Calculated properties

## amorphous SiO2 with 4.1 OH per nm², reaction O-H* + HfCp(NMe2)3 → O-Hf(C5H5)(NMe2)2* + HNMe2 (HfCp(NMe2)3 = (cyclopentadienyl)tris(dimethylamido)hafnium) at a full inhibitor layer of butyl(dimethylamino)dimethylsilane (bound by SiMe2(nBu)(NMe2) + H* → SiC6H15* + C2H7N; 2.1 per nm²), less one molecule per cell,, 1.45 nm² cell
r²SCAN+rVV10 results
remark: an unconfirmed saddle; one patch of a glass that a learned potential made; the slab has a lower form
Bader net atomic charge of the reacting O at the saddle point: -1.54 e
Bader net atomic charge of the reacting H at the saddle point: 0.58 e
Bader net atomic charge of the reacting Hf at the saddle point: 2.35 e
Bader net atomic charge of the reacting N at the saddle point: -1.23 e

## surface reaction NH3(ads) + Cl(ads) → NH2(ads) + HCl(ads) on Co/Si-terminated CoSi2(110)
RPBE//rev-vdW-DF2 results
remark: not checked against measurements
energy of reaction with all species adsorbed separately: 0.85 eV